Q: What does DFT (r2SCAN) give for double perovskite WCdSr₂O₆ [P2₁/c, no. 14]?
A: The distance to the next valence band is 0.00 eV.

Q: What does DFT (r2SCAN) give for AmLiSe₂ [R3̄m, no. 166]?
A: The reflectance (450 nm) is 19 %, the reflectance (550 nm) is 24 %, the reflectance (633 nm) is 22 % and the reflectance (650 nm) is 22 %.

Task: estimate the r2SCAN+U+rVV10 result for MnRbSbI₆ [P312, no. 149].
Answer: volume 43.8 Å³/atom

Q: What does DFT (r2SCAN) give for InZn₂PdSc₄ [R3̄m, no. 166]?
A: The electrons per atom (filled shells, In 5s) is 1.3, the band centre from the Fermi level (filled shells, In 5s) is -6.15 eV, the electrons per atom (filled shells, In 5p) is 3.0 and the band centre from the Fermi level (filled shells, In 5p) is -2.43 eV.